DFT results

crystal	system	method	remark	Hill bulk modulus [GPa]	Hill shear modulus [GPa]
Hf0.75Zr0.25O2:Sr (Pca2₁, 3.12% cation-site substitution, 1.56% of O sites vacant for charge balance)	zero stress, one Hf23Zr8SrO63 special quasirandom structure (SQS)	r2SCAN+rVV10	not checked against measurements	213	110
ZrO2 in the polar orthorhombic Pca2_1 structure with La replacing 6.25% and Gd replacing 6.25% of the cations, charge-balanced by vacancies on 3.12% of the O sites	zero stress, one Zr28La2Gd2O62 special quasirandom structure (SQS)	r²SCAN	not checked against measurements; the polar phase is strongly distorted; uncertain, as one strain is very soft	195	77
polar orthorhombic (Pca21) HfO2 with Y on 6.25% of the cation sites, Gd on 6.25% of the cation sites and compensating vacancies on 3.12% of the O sites	stress-free, one quasi-random Hf28Y2Gd2O62 cell	GGA-PBEsol	not checked against measurements	204	89
polar o-HfO2 co-doped with cation-site Nb (3.12%) and anion-site N (1.56%)	zero stress, one Hf31NbO63N special quasirandom structure (SQS)	LDA	not checked against measurements	239	120
polar orthorhombic (Pca21) HfO2 with Sr on 6.25% of the cation sites and compensating vacancies on 3.12% of the O sites, with the dopants filling adjacent cation planes in turn, normal to the polar phase's b axis	σ = 0, Hf30Sr2O62 supercell	GGA-PBEsol	not checked against measurements	192	96
Y,Nb-codoped polar orthorhombic HfO2 (Pca2₁) with 6.25% Y and 6.25% Nb on the cation sites	zero stress, one Hf28Y2Nb2O64 special quasirandom structure (SQS)	HSE	not checked against measurements	209	113
Sc,V-codoped polar orthorhombic ZrO2 (Pca2₁) with 9.38% Sc and 9.38% V on the cation sites	zero stress, one Zr26Sc3V3O64 special quasirandom structure (SQS)	r2SCAN+rVV10	not checked against measurements	176	67
Si-doped, O-deficient polar orthorhombic Pca2_1 Hf0.5Zr0.5O2 with Si on 6.25% of cation sites and uncompensated vacancies on 3.12% of O sites	zero stress, one Hf15Zr15Si2O62 special quasirandom structure (SQS)	r²SCAN	not checked against measurements; the polar phase is strongly distorted; uncertain, as one strain is very soft	173	70